Calculated properties

crystal; symmetry; system; theory; result
InS (indium monosulfide); No. 194; negative charge carriers (e⁻); HSE06 with spin–orbit coupling; "thermopower S with 1e+18 carriers/cm³ at 600 K -371 μV K⁻¹; thermopower S with 1e+19 carriers/cm³ at 600 K -186 μV K⁻¹; thermopower S with 1e+20 carriers/cm³ at 600 K -75 μV K⁻¹"
brannerite-type MnV2O6; C2/m; -; HSE06; "electronic dielectric constant 5.39; index of refraction 2.32; birefringence δ 0.251; normal-incidence reflectance below the band gap 0.158; electronic contribution to the polarizability 14.4 Å³ per formula unit"
FeTa2O6; P42/mnm; at 300 K; r2SCAN+U; "frequency at 50% cumulative lattice thermal conductivity for 100 nm grains 90 cm⁻¹; frequency at 90% cumulative lattice thermal conductivity for 100 nm grains 286 cm⁻¹"
Sr₆YGa(BO₃)₆; No. 148; at a temperature of 300 K; r2SCAN; "a-axis lattice thermal conductivity 2.1 W m-1 K-1; phonon thermal conductivity along b 2.1 W m-1 K-1; κ_lat (c axis) 2.4 W m-1 K-1"